First-principles data

formula & symmetry & system & method & remark & result \\
\hline
Heusler Fe2TiSi & - & (110) surface plane & HSE06, as a correction to r²SCAN+rVV10 & - & IP (HSE06) 4.67 eV; electron affinity (EA) from the HSE06 hybrid functional 2.74 eV \\
KBa2O(AsO4) & I4/mcm & - & HSE06 hybrid DFT & - & calculated minimum direct band gap 3.75 eV; ρ_calc 4.88 g cm⁻³; energy relative to the most stable decomposition products 55 meV/atom \\
AgHg2GaTe4 & I-42m & H interstitial defect (H_i) & a hydrogen-like model (on r²SCAN's band mass) & a hydrogen-like estimate & donor energy level below the bottom of the conduction band 0.00 eV; energy separation between the deepest defect level and the nearest band edge 0.00 eV \\
GdCd7Zn8GeTe7Se8 & R3m & (10-11) surface & r²SCAN+rVV10 & perhaps lowered by a distortion & specific surface energy 0.60 J/m² \\
IrCu2Zn & C2/m & (131) surface plane & r2SCAN meta-GGA & - & work function Φ 4.99 eV \\
Pd4Sb & C2/m & - & r2SCAN meta-GGA & - & cell volume per atom 16.0 Å³/atom \\
Ru2Ga2Ge & I4mm & - & r2SCAN meta-GGA & - & ρ_calc 9.89 g cm⁻³; cohesive energy of the solid 4.74 eV/atom; total DOS at the Fermi energy 0.197 per eV per atom \\
CaAl12Si4O27 & P-3 & - & HSE06 hybrid DFT & - & calculated energy band gap 7.57 eV \\